Computed values

Zr6IrBiSb [P-62c] by PET-OMat-S (machine-learned potential) -> bulk modulus B0 108 GPa
MgSn2Pb3S6 [C2/m, no. 12] by PET-OMAD-S (machine-learned potential) -> bulk modulus B0 54 GPa